Calculations on the decomposition of surface-bound HCOOH to surface-bound COOH and H on Mo(321) with 9.0 coadsorbed CO per nm² (simulation cell of 1.11 nm² in the surface plane) with harmonic transition-state theory on optB88-vdW//rev-vdW-DF2 (remark: the same calculation in rev-vdW-DF2 missed its lab check on clean surfaces' barriers; the layer rearranges into a higher form than its reference, and a lower one may exist; the layer has a lower arrangement that the search missed; the search may have missed a lower arrangement of the layer) yield a log10 k_b (s⁻¹ per site, unit coverages) at 300 °C of 5.4.

Calculations on the elementary step Ni(C2H5)Cl* + * → Ni(C2H4)Cl* + H* on Ni2Al3(10-11) with Al termination with harmonic transition-state theory on r2SCAN+rVV10//rev-vdW-DF2 (remark: the same calculation in rev-vdW-DF2 missed its lab check on barriers; a bond is so stretched that an adsorbate may be little more than its pieces; the barrier may be too low, as DFT didn't follow the whole path) yield a log10 k_b (s⁻¹ per site, unit coverages) at 300 °C of 9.3.

Calculations on the reaction MoH2(cyclo[CCHCHCHCH])(Cp)* → MoH2(Cp)* + cyclo[CCHCHCHCH]* on Mo/Si-terminated tetragonal MoSi2(110) with harmonic transition-state theory on optB88-vdW//rev-vdW-DF2 (remark: the same calculation in rev-vdW-DF2 missed its lab check on barriers) yield a log10 k_b (s⁻¹ per site, unit coverages) at 300 °C of 4.7.

With harmonic transition-state theory on optB88-vdW//rev-vdW-DF2, we obtain for the reaction MoO2Cl2* + Si* → MoO2Cl* + SiCl* on Si-terminated Mo3Si(110) precovered with 11.8 O per nm² (simulation cell of 1.35 nm² in the surface plane) (remark: the same calculation in rev-vdW-DF2 missed its lab check on clean surfaces' barriers; the surface itself rearranges; the layer rearranges into a higher form than its reference, and a lower one may exist; an adsorbed state may be short-lived; the layer has a lower arrangement that the search missed; the barrier may be too high, as the path starts above the reactants' lowest state) a log10 k_b (s⁻¹ per site, unit coverages) at 300 °C of -26.9.

With harmonic transition-state theory on optB88-vdW//rev-vdW-DF2, we obtain for the reaction Ni(CH2CHCH)(Cp)* → Ni(Cp)* + CH2CHCH* on Ni/Si-terminated NiSi(010) (axes b < a < c) (remark: the same calculation in rev-vdW-DF2 missed its lab check on barriers) a log10 k_b (s⁻¹ per site, unit coverages) at 300 °C of 1.2.

With harmonic transition-state theory on RPBE//rev-vdW-DF2, we obtain for HI* → H* + I* on CH2CHCH2-precovered Rh(111) (3.0 CH2CHCH2/nm²) (simulation cell of 1.01 nm² in the surface plane) (remark: the saddle is mainly another motion than the bond's breaking) a log10 k_b (s⁻¹ per site, unit coverages) at 300 °C of -1.9.

Calculations on CHC* → CH* + C* on the (101) facet of θ-CuAl2, Al/Cu-terminated with harmonic transition-state theory on rev-vdW-DF2 (remark: this method missed its lab check on barriers; the surface itself rearranges; the saddle has no imaginary mode on a rigid slab) yield a log10 k_b (s⁻¹ per site, unit coverages) at 300 °C of 6.3.

With harmonic transition-state theory on r2SCAN+rVV10//rev-vdW-DF2, we obtain for ring opening of adsorbed cyclo[C(CH3)(NCH3)N(CH3)SiH] to SiHC(CH3)(NCH3)2* on Co(0001) (remark: the same calculation in rev-vdW-DF2 missed its lab check on barriers; its magnetic state may differ from rev-vdW-DF2's; the barrier may be far too high, as the path may not begin at the reactant's lowest pose; only an estimate, as no saddle converged) a log10(k_rev/s⁻¹) at 300 °C of -2.6.

Calculations on the splitting of surface-bound SiHCl3 into surface-bound SiHCl2 and one chlorine adatom on the Si termination of C54-TiSi2(111) precovered with N(CH3)2 at an areal density of 3.7 nm⁻² (simulation cell of 1.36 nm² in the surface plane) with harmonic transition-state theory on rev-vdW-DF2 (remark: this method missed its lab check on clean surfaces' barriers; the layer rearranges into a higher form than its reference, and a lower one may exist; the barrier may be too high, as the path starts above the reactants' lowest state; the surface itself rearranges; only an estimate, as no saddle converged) yield a log10 k_b (s⁻¹ per site, unit coverages) at 300 °C of -0.1.

Calculations on the reaction SiBr3CH3* → SiBr2CH3* + Br* on Si-terminated Mo5Si3(110) with harmonic transition-state theory on r2SCAN+rVV10//rev-vdW-DF2 (remark: the same calculation in rev-vdW-DF2 missed its lab check on barriers; DFT didn't follow the whole path) yield a log10 k_b (s⁻¹ per site, unit coverages) at 300 °C of -5.5 and a reactive sticking coefficient at 300 °C (log10) of -4.5.

With harmonic transition-state theory on rev-vdW-DF2, we obtain for the reaction Si3H8* → SiH3SiH2* + SiH3* on Ni-terminated δ-Ni2Si(100) (axes b < a < c) precovered with 5.7 Cl per nm² (simulation cell of 1.05 nm² in the surface plane) (remark: this method missed its lab check on clean surfaces' barriers; the layer rearranges into a higher form than its reference, and a lower one may exist; an adsorbate has partly split; only an estimate, as no saddle converged) a log10 k_b (s⁻¹ per site, unit coverages) at 300 °C of -6.4.

Calculations on the decomposition of surface-bound CH3OH to surface-bound CH3O and H on Ir(111) with 2.9 coadsorbed CH2CHCH2 per nm² (simulation cell of 1.03 nm² in the surface plane) with harmonic transition-state theory on RPBE//rev-vdW-DF2 yield a log10 k_b (s⁻¹ per site, unit coverages) at 300 °C of 9.9.